[r²SCAN] Ga7BAs4Sb4 (Amm2), Ge substituting for As (site 1 of 3), 25% Ge: lattice constant a = 4.048 Å, lattice constant b = 8.193 Å, lattice constant c = 23.43 Å, mean distance from the doped site to its 4 nearest neighbours = 2.444 Å, change in volume per atom = -0.040 %
[r²SCAN] orthorhombic BaSrAl4O8 (Imm2, No. 44): lattice constant a = 8.349 Å, lattice constant b = 9.114 Å, lattice constant c = 5.086 Å
[r²SCAN] orthorhombic Ta3Nb4N7 (Amm2, No. 38), substitutional hafnium impurity at the niobium site (site 4 of 4), Hf doping level: 25%: lattice constant a = 2.880 Å, lattice constant b = 2.963 Å, lattice constant c = 35.95 Å, mean distance from the doped site to its 6 nearest neighbours = 2.266 Å, change in volume per atom = 1.242 %
[r²SCAN+rVV10] monoclinic GeSb2SeTe3 (Pm, No. 6), substitutional phosphorus impurity at the selenium site (3-fold site), 1 out of 4: lattice constant a = 7.199 Å, lattice constant b = 4.145 Å, lattice constant c = 13.91 Å, mean distance from the doped site to its 3 nearest neighbours = 2.483 Å, change in volume per atom = -2.435 %